Calculated properties

With harmonic transition-state theory on rev-vdW-DF2, we obtain for HCN_ad → CH_ad + N_ad on TiN(100) (mixed N and Ti termination) (remark: this method missed its lab check on barriers) a log10(kf/s⁻¹) at 200 °C of -14.4, a log10(kf/s⁻¹) at 300 °C of -9.7, a log10(kf/s⁻¹) at 400 °C of -6.4, a log10 of the reverse rate constant in s⁻¹ at 300 °C, per site at unit coverages of 5.5 and a log10 of the reactive sticking coefficient at 300 °C of -20.8.

Calculations on CCH₂CHC(a) → CCHCHC(a) + H(a) on the Ir(111) facet with harmonic transition-state theory on optB88-vdW//rev-vdW-DF2 (remark: the same calculation in rev-vdW-DF2 missed its lab check on barriers) yield a log10(kf/s⁻¹) at 200 °C of 4.8, a log10(kf/s⁻¹) at 300 °C of 6.3, a log10(kf/s⁻¹) at 400 °C of 7.3 and a log10 of the reverse rate constant in s⁻¹ at 300 °C, per site at unit coverages of 4.3.